Simulation summary

AlInAg2Se4 [#82], (100) facet, 12.0 Å thick / PBEsol / mean NN distance: 2.446 Å / slab thickness between the outermost nuclei: 12.42 Å / separation of the closest pair of atoms: 2.273 Å
NiPtSi [#216], (110) facet, 5.8 Å thick / PBEsol / mean NN distance: 2.332 Å / slab thickness between the outermost nuclei: 3.899 Å / separation of the closest pair of atoms: 2.307 Å